Q: What does B3PW91 give for enargite-type Cu₃PS₄ (-1.5% biaxial strain in the (010) plane)?
A: The calculated Eg^dir is 2.771 eV.

Task: estimate the r2SCAN result for monoclinic In₃Sc₂YTe₆ (#12).
Answer: softest optical mode frequency at q = 0 (negative if unstable) 37.13 cm^-1

Q: What does r²SCAN+rVV10 give for hexagonal Mo₂WSe₂Te₄ (#187)?
A: The length of lattice vector a is 3.451 Å, the c-axis lattice parameter is 21.53 Å, the mass density is 7.806 g/cm³, the average distance from each atom to its closest neighbor is 2.658 Å, the min. W–1NN distance is 2.565 Å and the longest center-to-vertex distance in the W coordination polyhedron is 2.565 Å.

Q: What does r2SCAN give for trigonal Pt₂Zr₃ (#164)?
A: The mass density is 10.18 g/cm³, the average distance from each atom to its closest neighbor is 2.760 Å, the length of lattice vector a is 4.548 Å, the c-axis lattice parameter is 6.042 Å and the d_avg (Zr site to first-shell neighbours) is 3.062 Å.

Task: estimate the PET-MAD-S 1.6 (machine-learned potential) result for LiSrRhF6 (P312).
Answer: VRH shear modulus G 25.27 GPa, polycrystalline Young's modulus (Hill) 66.52 GPa, C11 88.36 GPa, C12 42.21 GPa, C13 49.73 GPa and C33 82.63 GPa

Q: What does PBEsol give for tetragonal Al₃GaLa (#107)?
A: The ρλ figure of merit for basal-plane transport is 14.56 10⁻¹⁶ Ω m², the ρ × λ parallel to the c axis is 10.18 10⁻¹⁶ Ω m², the Poisson's ratio (Hill) is 0.310, the longitudinal wave speed cL in a polycrystal is 5.058 km/s, the isotropic aggregate VS is 2.655 km/s and the θD^el is 324.3 K.

Q: What does SCAN+rVV10 give for tetragonal InBa₂O₃Cl (#129)?
A: The ΔHf is -2.68 eV per atom.

Task: estimate the BEEF-vdW result for tetragonal InCu₂Ta₂ (#139).
Answer: volume 17.4 A^3/atom

Q: What does r²SCAN+D3(BJ) give for trigonal WTaS₂Se₂ (#156) (+1% biaxial strain in the (0001) plane)?
A: The strain perpendicular to the (0001) plane is -0.328 %.

Q: What does PBEsol give for rhombohedral HgCd₃S₂Se₂ (#160) (+3% biaxial strain in the (10-10) plane) (remark: without LO-TO splitting)?
A: The highest optical phonon frequency at Γ is 271 cm^-1.

Task: estimate the PBEsol result for ScInN2 (Pmma).
Answer: bulk modulus 157 GPa

Q: What does TPSS give for MgTaNi2 (P4/mmm)?
A: The volume is 14.8 A^3/atom.

Q: What does rVV10 give for tetragonal AgNi₃Co₂ (#123)?
A: The net magnetization is 0.86 μ_B/atom.

Task: estimate the r²SCAN+SOC result for hexagonal PdZn₄Sr (#187).
Answer: ΔHf -0.37 eV per atom

Task: estimate the HSE06 result for trigonal SnInSb (#156) (+1.5% uniaxial strain along [0001], other dimensions held) (remark: without LO-TO splitting).
Answer: highest optical phonon frequency at Γ 127 cm^-1

Task: estimate the HSE06 result for CdInGaTe2S2 (P1).
Answer: calculated Eg^dir 1.902 eV

Q: What does r²SCAN+D3(BJ) give for Nb3S5Te (Cm)?
A: The volume is 20.8 A^3/atom.

Q: What does LAK give for HfRuCoAl (F-43m) (on the lattice of HfRuIrAl)?
A: The largest local magnetic moment (spin contribution) is 0.849 μB.

Q: What does PBEsol give for rhombohedral Al₃GaN₄ (#166)?
A: The ΔHf is -1.07 eV per atom.

Q: What does r2SCAN give for tetragonal PtZr₂Si₂ (#127)?
A: The ΔHf is -1.08 eV per atom.

Task: estimate the PBEsol result for monoclinic PtTaGe (#11).
Answer: θD^el 291.8 K

Q: What does PET-OMAD-S (machine-learned potential) give for orthorhombic Au₂K (#74)?
A: The softest optical mode frequency at q = 0 (negative if unstable) is 41.16 cm^-1.

Task: estimate the HSE06 result for rhombohedral MgBa₄Te₅ (#166).
Answer: calculated Eg^dir 2.587 eV, hole conductivity effective mass (directional harmonic mean) 0.490 mₑ, VRH shear modulus G 14.84 GPa, polycrystalline Young's modulus (Hill) 38.70 GPa, C11 46.77 GPa and C12 26.19 GPa

Q: What does PET-OMat-S (machine-learned potential) give for tetragonal Al₂InCu₃ (#123)?
A: The softest optical mode frequency at q = 0 (negative if unstable) is 63.53 cm^-1.